Simulation summary

Task: estimate the PET-OMAD-S (machine-learned potential) result for α-CTa2 (11-20) (7.7 Å thick film).
Answer: surface energy 3.59 J/m2

Task: estimate the GGA-PBEsol result for half-Heusler HfNiSi (110) (8.1 Å thick film).
Answer: surface energy 2.54 J/m2